CoTiNb₂S₆ in P6₃22 by r2SCAN → lowest plasma frequency of any direction 1.17 eV, highest plasma frequency of any direction 2.20 eV, root-mean-square Fermi velocity 2.44 10⁵ m/s, resistivity times mean free path 34.2 10⁻¹⁶ Ω m², resistivity times mean free path, along the best axis 26.4 10⁻¹⁶ Ω m², resistivity times mean free path, along the worst axis 84.3 10⁻¹⁶ Ω m²
Co2FeO4 in R-3m by r2SCAN → lowest plasma frequency of any direction 0.57 eV, highest plasma frequency of any direction 0.94 eV, root-mean-square Fermi velocity 0.69 10⁵ m/s, resistivity times mean free path 53.4 10⁻¹⁶ Ω m², resistivity times mean free path, along the best axis 41.2 10⁻¹⁶ Ω m², resistivity times mean free path, along the worst axis 130.5 10⁻¹⁶ Ω m²
lanthanum titanium trioxide in R-3c by r2SCAN → lowest plasma frequency of any direction 1.60 eV, highest plasma frequency of any direction 1.74 eV, root-mean-square Fermi velocity 1.69 10⁵ m/s, resistivity times mean free path 37.4 10⁻¹⁶ Ω m², resistivity times mean free path, along the best axis 33.5 10⁻¹⁶ Ω m², resistivity times mean free path, along the worst axis 39.7 10⁻¹⁶ Ω m²
NpRh₂Si₂ in I4/mmm by r2SCAN → lowest plasma frequency of any direction 2.94 eV, highest plasma frequency of any direction 3.85 eV, root-mean-square Fermi velocity 3.35 10⁵ m/s, resistivity times mean free path 17.0 10⁻¹⁶ Ω m², resistivity times mean free path, along the best axis 13.5 10⁻¹⁶ Ω m², resistivity times mean free path, along the worst axis 19.5 10⁻¹⁶ Ω m²
RbLuAgTe4 in P4/nmm by r2SCAN+rVV10 → lowest plasma frequency of any direction 0.16 eV, highest plasma frequency of any direction 5.71 eV, root-mean-square Fermi velocity 10.17 10⁵ m/s, resistivity times mean free path 27.0 10⁻¹⁶ Ω m², resistivity times mean free path, along the best axis 18.0 10⁻¹⁶ Ω m², spin polarisation of the current, negative for the minority spin 0.0 %